Calculated properties

1. hcp Ru(0001) / C11b WSi2(110) junction, bottom-to-top order, commensurate at 3:1 surface unit cells, ≤2% strain, close-packed directions aligned: r²SCAN (remark: this method missed its lab check; an idealized interface) work of adhesion of WSi2 on Ru 4.95 J/m²
2. single Ni adatom on free-standing pristine monolayer 1H-WSe2 under 2% biaxial tensile strain: r2SCAN+rVV10 (remark: this method missed its lab check) −ΔE_ads at the most stable site, relative to the free atom 2.97 eV, energy at the penetration transition state, referenced to the free atom -1.86 eV, energy change on moving one Ni atom from the bulk to its most stable site 1.88 eV, transition-state energy for passing through the sheet, relative to bulk Ni 2.99 eV
3. Sc(CH3C(CH2)CH3)Cl2 adsorbed on Al/Sc-terminated Al3Sc(111): rev-vdW-DF2 sum of net atomic Bader charges over the adsorbate -0.05 e, ΔΦ (after minus before adsorption) at one adsorbate per 1.16 nm² -0.70 eV, highest-frequency harmonic mode of the adsorbate 3079 cm⁻¹
4. gaseous GeH3(OiPr)⁺, doublet, cation of: isopropoxygermane: ωB97X-D3(BJ) Ge(center)–H(ligand) distance 1.525 Å, interatomic distance d(Ge-O) 1.918 Å, smallest H–Ge–H bond angle 115 deg, maximum H–Ge–H valence angle 117 deg, H-Ge-O bond angle (min.) 99 deg, θ_max(H–Ge–O) 102 deg
5. gas-phase ion-pair formation e⁻ + Sn(CH2tBu)Cl3 → Sn(CH2tBu)Cl2⁺ + Cl⁻ + e⁻: ωB97M-V//ωB97X-D3(BJ) (remark: not checked against measurements) thermodynamic energy threshold E_thr at 0 K 7.54 eV
6. RuOF4(HF) + HF = RuF6(H2O) (aqueous): LC-ωPBE-D3(BJ)/SMD//B3LYP-D4 with no outer waters (remark: not checked against measurements, and ωB97M-V/SMD's mean absolute error on binding constants is 8.1 log units) common logarithm of the reaction equilibrium constant at 25 °C -28.0
7. Si-I, Nb(Si), charge -1, spin 1, about Td symmetry, nucleus: Nb with 4 Si at 2.50 Å, part of the defect and with the most spin: r2SCAN on HSE06 geometries integrated spin magnetization in the atom's Voronoi volume 1.323 electrons
8. F-covered Ir(111) at a coverage of 5.2 F atoms/nm², starting from the clean surface, surface area of 0.76 nm² per cell: r2SCAN+rVV10 (remark: this method missed its lab check on level shifts) vacuum level relative to the Fermi level 7.14 eV, Δφ vs. the unmodified surface 1.49 eV
9. H-transfer step from adsorbed C2H2 to the Ru(0001) surface, C2H2* → CHC* + H*: optB88-vdW//rev-vdW-DF2 (remark: the same calculation in rev-vdW-DF2 missed its lab check) Ea from the adsorbed reactant 0.73 eV, transition-state energy referenced to the vapour-phase reactant -2.27 eV
10. SnI3⁺ + H + 2e⁻ channel in electron ionization of gaseous SnHI3: ωB97M-V//ωB97X-D3(BJ) (remark: not checked against measurements) thermodynamic energy threshold E_thr at 0 K 10.43 eV
11. initially bare Cu(100), after adsorbing 7.9 Br per nm², reaction 1/2 Br2(g) → Br(surface), 1.01 nm² cell: r2SCAN+rVV10 (remark: this method missed its lab check) mean reaction energy between zero coverage and this coverage -2.20 eV, mean reaction energy between 3.9 nm⁻² and this coverage -2.00 eV
12. unpassivated, adsorbate-free p(2x2) Ge(100) with asymmetric surface dimers, BCl3 adsorbed, supercell area 1.28 nm², p_gas = 10 Pa: transition-state theory on optB88-vdW//r2SCAN+rVV10 (remark: not checked against measurements; the adsorbed molecule has a nearly broken bond) log₁₀ of the equilibrium fractional surface coverage of the undissociated molecule at 250 °C, reactions excluded -3.9
13. (101) surface of α-cristobalite SiO2 with 4.9 Q³ silanols/nm², band of the bend of OH bonded to Si (the 2nd highest in wavenumber of 3 such; one mode per cell) at the reacting site after the step O-H* + SiMe2(NMe2)2 → O-SiMe(NMe2)2* + CH4, in-plane cell area of 1.6 nm²: r2SCAN+rVV10 (remark: such values missed their lab check in r2SCAN+rVV10; the product may have lower forms) harmonic vibrational wavenumber ν̃ 1030 cm⁻¹, harmonic wavenumber after deuteration (H → D) 787 cm⁻¹
14. hydrogen ion (H⁺, N–H bonded) at a wurtzite AlN 180° DW (wall plane (21-30)), an IDB* broken by a kink at every 2.5 cells, which steps forward by shifting these kinks along, carrying one defect of charge +1 on every 82 Å² of wall: r2SCAN on r2SCAN+rVV10 geometries (remark: not checked against measurements; the defect partly reverses its neighbours; uncorrected for its images' field, which can attract the wall) energy of attraction between the defect and the domain wall (negative if they repel) 0.523 eV, absolute energy difference between the two domains 0.000 eV
15. the (112)[1-10] symmetric tilt grain boundary in C11b WSi2: PBEsol (remark: not checked against measurements) EGB 1.726 J/m²
16. a-Si3N4 surface bearing 4.3 NH2 groups and 4.3 NH groups per nm², reaction [C5HF6O2]* + Ru(EtCp)2 → EtCp* + [C5HF6O2]Ru(EtCp) (Ru(EtCp)2 = bis(ethylcyclopentadienyl)ruthenium) at a full inhibitor layer of hexafluoroacetylacetone (enol) (bound by Hhfac + NH2* → C5HO2F6* + NH3; 1.7 per nm²), supercell area 1.16 nm², p_gas = 10 Pa: transition-state theory on r2SCAN+rVV10 (remark: not checked against measurements; from a constrained structure, not a true saddle; its edge-sharing tetrahedra may be unusually reactive; one patch of a glass that a learned potential made; the slab has a lower form; with estimated vibrations) log10(A / s⁻¹) for the reaction from the adsorbed state at 250 °C 12.9, log10 of the first-order rate constant for reaction of the adsorbed species, in s⁻¹, at 250 °C -36.4
17. an isolated pair of neutral N and Fe atoms, lowest electronic state found, spin-unrestricted: scalar-relativistic r2SCAN ⟨S²⟩ value at R = 0.9 Å 0.75, ⟨S²⟩ value at R = 1 Å 0.75, ⟨S²⟩ value at R = 1.1 Å 0.75, ⟨S²⟩ value at R = 1.2 Å 0.75, ⟨S²⟩ value at R = 1.3 Å 3.77, ⟨S²⟩ value at R = 1.4 Å 3.82
18. zincite (ZnO), Zr(Zn), at the chemical-potential limit giving the lowest formation energy, Δμ(Zr) = -4.68 eV, Δμ(Zn) = 0 eV (elemental references): r2SCAN with HSE06 band edges (remark: not checked against measurements) formation energy (charge +2, Fermi level at VBM) -3.31 eV, formation energy with the Fermi level at midgap -0.77 eV
19. pristine TiN (100) facet, surface Ti atom (bonded to 5 N, and to Cl of the adsorbate; 0.1 Å above the adsorbate-free surface's top heavy atom) beside the adsorbed product of the step HfCl4 → HfCl3* + Cl*, surface concentration Γ = 0.86 nm⁻²: PBEsol ΔSCF on r2SCAN+rVV10 geometries (remark: its lab check passed, but had no case like this; the program warned about the relaxation's electronic state; its calibration, in a metal, may not carry over; the product may have lower forms) Ti 2p3/2 BE (vs. EF, one-point calibration to experiment) 455.19 eV
20. rutile MgF2, Ge(Mg): r²SCAN Q_Bader(Ge), q = +2 2.84 e, Q_Bader(Ge), q = 0 1.59 e, Q_Bader(Ge), q = -1 0.90 e
21. Nb in Im-3m, (110)-oriented single crystal, current direction [1-11], completely diffuse boundary scattering at the surfaces: r2SCAN + a Boltzmann size-effect model (remark: the phonons aren't converged) resistivity at 295 K for a film thickness of 5 nm 23.0 uOhm cm, resistivity at 295 K for a film thickness of 10 nm 21.2 uOhm cm, resistivity at 295 K for a film thickness of 20 nm 20.4 uOhm cm
22. reaction H2* + Cl* → HCl* + H* on Al-terminated θ-CuAl2(001): r2SCAN+rVV10//rev-vdW-DF2 (remark: not checked against measurements) reaction energy for separately adsorbed reactants and products 1.39 eV
23. reaction 3 RuSi(s) + Ru(acac)3(g) → 3 SiO2(s) + 4 Ru(s) + 39/4 C(s) + 21/4 CH4(g), acac: acetylacetonate: r2SCAN+rVV10//rev-vdW-DF2 (remark: this method missed its lab check, putting depositions too far uphill) electronic reaction energy ΔEr -16.21 eV, ΔrG at 200 °C, pi = 1 bar for every gas -18.27 eV, ΔrG at 300 °C, pi = 1 bar for every gas -18.63 eV, ΔrG at 400 °C, pi = 1 bar for every gas -18.97 eV
24. the reaction Al(CH3)3Cl* → Al(CH3)3* + Cl* on W(110): r2SCAN+rVV10//rev-vdW-DF2 (remark: this method puts whole depositions too far uphill; a bond is so stretched that an adsorbate may be little more than its pieces) reaction energy for separately adsorbed reactants and products -0.01 eV
25. reaction N2* → 2 N* on Sc/Si-terminated ScSi(010) (axes c < a < b): harmonic transition-state theory on optB88-vdW//rev-vdW-DF2 (remark: the same calculation in rev-vdW-DF2 missed its lab check on barriers; an earlier saddle may be higher; no saddle was found on the path) decadic logarithm of the forward rate coefficient in s⁻¹ at 200 °C 11.3, decadic logarithm of the forward rate coefficient in s⁻¹ at 300 °C 11.6, decadic logarithm of the forward rate coefficient in s⁻¹ at 400 °C 11.8, common logarithm of the reaction probability per molecule striking the surface from the gas at 300 °C 0.0
26. pristine platinum (111) surface, one impact of a neutral 6.8 eV Xe atom, incidence angle 45° from the surface normal, impact parameters 1.09 and 1.00 Å to two top-layer Pt atoms, slab at 0 K, at peak force on the projectile: PBEsol on r2SCAN geometries (remark: not checked against measurements; one trajectory, not a mean) potential energy change ΔE_pot from the resting slab and far-off projectile 2.56 eV
27. HCl on hydroxylated α-Al2O3(0001) with 15.3 bridging OH per nm², not dissociated, surface concentration 0.73E14 cm-2: r2SCAN+rVV10 (remark: at best metastable, as a reacted form is lower in r2SCAN+rVV10) adsorbate charge state from Bader charge analysis (net charge, electron gain negative) -0.08 e, change in vacuum level on adsorption 0.70 eV
28. reaction InCl2(OH)(g) + e⁻ → InCl(OH)(g) + Cl⁻(g): r2SCAN-D4//ωB97X-D3(BJ) (remark: not checked against measurements) thermodynamic energy threshold E_thr at 0 K 0.06 eV
29. free-standing fluorite (Fm-3m) CeO2(100) slab with 6 cation layers, double-sided H2O adsorption, 3 per side per 29 Å² cell: HSE06 on r2SCAN+rVV10 geometries (remark: this method missed its lab check; some molecules are loosely bound and turn easily; sensitive to the arrangement of H; the k-mesh can miss a band edge) ionization energy from the bulk VBM at the surface with the higher vacuum level 7.76 eV, IE from the bulk valence band edge (lower-E_vac face) 7.47 eV
30. gas-phase reaction SiHF3 → SiF3 + H: PBE0-D3(BJ) Si-H bond distance to the departing ligand in the reactant complex 1.460 Å, Σ(Wiberg-Mayer bond orders) to the leaving ligand 0.88, relaxed bond force constant k_relaxed for the bond that dissociates 318 N/m, q_Bader(leaving ligand) in the reactant -0.66 e, vertical electronic dissociation energy (unrelaxed fragments) 416 kJ mol⁻¹
31. dissociation of adsorbed CH3NH into CH3N* and H* on Si-terminated Mo5Si3(110): rev-vdW-DF2 TS N···H distance (bond cleavage) 1.41 Å, imaginary frequency of the transition state (magnitude, rigid slab) 1169 cm⁻¹, net QTAIM charge on the adsorbate in the transition state -1.01 e, zero-point energy contribution to the forward activation barrier -0.18 eV
32. Ge(SiH3)(OH)2-SiH3 + H2O2 reaction in water (Ge–Si bond oxidation, cluster model of SiGe), no further explicit waters, etchant at 1 mol/L, one-step oxidation: LC-ωPBE-D3(BJ)/SMD//B3LYP-D4 (remark: this method missed its lab check; B3LYP-D4 and ωB97M-V disagree, so the saddle may be misplaced; a lower path may exist; ωB97M-V's barriers for Ge and SiGe are far above those from measured etch rates) Δ‡G at 25 °C (greatest increase from the reactants or any preceding local minimum) 188.1 kJ mol⁻¹, log10 of the pseudo-first-order Eyring rate constant per bond in s⁻¹ at 25 °C and 1 mol/L etchant -20.2